Computed values

compound, case, method, remark, "segregation energy at the most favorable site relative to the corresponding bulk NiAl site, negative if segregating [eV]"
Cu substituting for Ni at the Σ7 (321)[-111] symmetric tilt grain boundary in CsCl-type NiAl, 1.09 solute atoms per nm², DFT-r2SCAN, not checked against measurements, -0.29